DFT (PBEsol) run on ordered Fe₈In₀.₅Ga₀.₅ (C2/m) finished: volume = 11.5 Å³/atom
HSE12 run on Pd₂Nb, thin (010)-oriented layer, slab thickness of about 10 Å finished: work function = 4.23 eV
DFT (PBEsol) run on Fe5GaGe2 (I4/mmm) finished: lattice constant a = 5.657 Å, lattice constant c = 5.677 Å
HISS run on Bi₂SSe₂ (001) (Pnma), 5.8 Å thin film finished: ionization energy = 5.82 eV